Calculated properties

[GGA-PBEsol] In₄Sb₃As in P4̄3m, #215 (remark: doubtful: it includes the strain energy of another functional's geometry): energy of mixing ΔE_mix (reference states: InSb and InAs, both in space group F4̄3m) = 14.87 meV/atom